## reaction Rh(Cp)* + O* → Rh* + cyclo[CH(O)CHCHCHCH]* on Rh(100)
optB88-vdW//rev-vdW-DF2 results
remark: the same calculation in rev-vdW-DF2 missed its lab check
E_act vs. separately adsorbed reactants: 1.88 eV

## A-type La2O3, Hf_La-Zr_La complex, charge +1, spin 1/2, about Cs symmetry, nucleus: O with 1 Zr at 2.05 Å and 3 La at 2.44 to 2.80 Å, part of the defect, 2.05 Å from the atom with the most spin
r2SCAN on HSE06 geometries results
remark: this charge is never the stable one; in a test radical the isotropic part was over 25% off the all-electron value
isotropic part of the ¹⁷O hyperfine tensor: -10.6 MHz
anisotropic ¹⁷O hyperfine coupling constant b (A∥ = a + 2b): -1.55 MHz

## TaC [Fm-3m], free-standing (110) nanofilm (thickness 1.74 nm), 11-layer slab
RPBE on rescaled r2SCAN geometries results
remark: not checked against measurements
excess energy with respect to bulk at 0 K: 0.242 eV per atom
excess energy per unit nominal surface area at 0 K: 2.98 J/m²

## reaction Hf(CH3O)(MeCp)2N* → Hf(CH3O)(MeCp)2* + N* on Hf/N-terminated HfN(100)
r2SCAN+rVV10//rev-vdW-DF2 results
remark: this method puts whole depositions too far uphill
ΔEr (each adsorbed species calculated separately): 2.19 eV

## WSi2 [I4/mmm], F migration by the interstitial mechanism, in the slowest direction, along [001]
r2SCAN+rVV10 + harmonic transition-state theory on rescaled r2SCAN geometries and vibrations results
remark: not checked against measurements; most of the impurity would be trapped at vacancies, so a measured diffusivity would be lower
common logarithm of the diffusion constant in m² s⁻¹ at 100 °C: -14.5
common logarithm of the diffusion constant in m² s⁻¹ at 400 °C: -10.9
common logarithm of the diffusion constant in m² s⁻¹ at 800 °C: -9.3
diffusion Ea (local Arrhenius slope, 400 °C): 0.59 eV
log₁₀[D₀/(m² s⁻¹)] at 400 °C: -6.4

## wurtzite AlN [P63mc], Zn on Al's site next to Zn on Al's site, charge +1, spin 3/2, about Cs symmetry, nucleus: Al with 4 N at 1.87 to 1.91 Å, 1.91 Å from the atom with the most spin, mean of 2 alike, the higher in isotropic coupling's size of 2 such
r2SCAN on HSE06 geometries results
²⁷Al quadrupolar coupling constant: 4.85 MHz
∫(ρ↑ − ρ↓) dV over the atom's Voronoi cell: -0.003 electrons

## elementary step CH3OH* + * → CH3O* + H* on Ir(100)
rev-vdW-DF2 results
remark: this method missed its lab check
activation energy from the adsorbed reactant: 0.49 eV
transition-state level on the energy profile, with the gas-phase reactant as zero: -0.26 eV

## bare Ru(0001), ordered monolayer of C6H6O (R-OH → RO* + ½ H2, R = phenyl), 3.17 molecules per nm², 1 per cell
optB88-vdW on rev-vdW-DF2 geometries results
remark: this kind of calculation missed its lab check; such changes were mostly too negative; noisy by about 0.05 eV; a ring has leant over, and binds through its carbons
ΔΦ: -1.39 eV